DFT results

With rev-vdW-DF2//r2SCAN+rVV10, we obtain for the reaction Ti* + 2 BBr3(g) → [2 B in Ti's place, with 2 Br adsorbed]* + TiBr4(g) at a top Ti atom (originally bonded to 5 O) on bare (110) surface of rutile TiO₂ (periodic surface cell, 1.15 nm² in area) (remark: not checked against measurements; sensitive to the slab's thickness) a conversion energy ΔE_conv of -3.65 eV. Calculations on the reaction Zr* + 2 BCl3(g) → [2 B in Zr's place, with 2 Cl adsorbed]* + ZrCl4(g) at a top Zr atom (originally bonded to 6 O) on ZrO₂(1̄11) (monoclinic phase, bare surface) (periodic surface cell, 1.33 nm² in area) with rev-vdW-DF2//r2SCAN+rVV10 (remark: not checked against measurements) yield a conversion energy ΔE_conv of -4.42 eV. With RPBE//r2SCAN+rVV10, we obtain for the reaction Hf* + TiCl4(g) → [1 Ti in Hf's place]* + HfCl4(g) at a top Hf atom (originally bonded to 5 O) on bare amorphous HfO2 (1.19 nm² cell) (remark: not checked against measurements; one patch of a glass that a learned potential made) a conversion energy ΔE_conv of 0.07 eV. Calculations on the reaction Ga* + TaF5(g) → [1 Ta in Ga's place, with 2 F adsorbed]* + GaF3(g) at a top Ga atom (originally bonded to 3 O) on bare β-Ga2O3(010) (1.37 nm² cell) with HSE06-D3(BJ)//r2SCAN+rVV10 (remark: not checked against measurements; the surface is metastable, as it has a lower form) yield a conversion energy ΔE_conv of -1.88 eV. With RPBE//r2SCAN+rVV10, we obtain for the reaction Mg* + ZrCl4(g) → [1 Zr in Mg's place, with 2 Cl adsorbed]* + MgCl2(g) at a top Mg atom (originally bonded to 5 O) on adsorbate-free MgO(100) (periodic surface cell, 1.41 nm² in area) (remark: not checked against measurements) a conversion energy ΔE_conv of -0.30 eV. Calculations on the reaction In* + TaCl5(g) → [1 Ta in In's place, with 2 Cl adsorbed]* + InCl3(g) at a top In atom (originally bonded to 5 O) on bare bixbyite-type In₂O₃(111) (periodic surface cell, 1.78 nm² in area) with ωB97M-V//r2SCAN+rVV10 (remark: not checked against measurements) yield a conversion energy ΔE_conv of -4.44 eV. Calculations on the reaction Si* + 2 BCl3(g) → [2 B in Si's place, with 2 Cl adsorbed]* + SiCl4(g) at a top Si atom (originally bonded to 4 O) on a-SiO₂ with free OH at 1.4 per nm² (periodic surface cell, 1.45 nm² in area) with ωB97M-V//r2SCAN+rVV10 (remark: not checked against measurements; a state may be metastable; one patch of a glass that a learned potential made; the site is in a strained three-membered ring; the surface is metastable, as it has a lower form) yield a conversion energy ΔE_conv of -3.22 eV. With rev-vdW-DF2//r2SCAN+rVV10, we obtain for the reaction La* + SiCl4(g) → [1 Si in La's place, with 1 Cl adsorbed]* + LaCl3(g) at a top La atom (originally bonded to 6 O) on clean h-La₂O₃(0001) (periodic surface cell, 1.20 nm² in area) (remark: not checked against measurements) a conversion energy ΔE_conv of -1.03 eV.